Crystal, Case, Functional, Remark, Internuclear distance of the indium-carbon bond [angstrom], Indium–fluorine bond distance to the surface [angstrom], z coordinate relative to the highest non-hydrogen atom of the slab without adsorbate [angstrom]
"fluorinated monoclinic HfO2(-111), with 18.3 F per nm²", "In atom (bonded to 2 C, and to F of the surface) of intact adsorbed InMe3, coverage 0.76 per nm²", r2SCAN+rVV10, "the surface is metastable, as it has a lower form; partly dissociated, with a bond stretched by over 18%; at best metastable, as a reacted form is lower; a bond of the surface opens", 2.12, 2.27, 1.9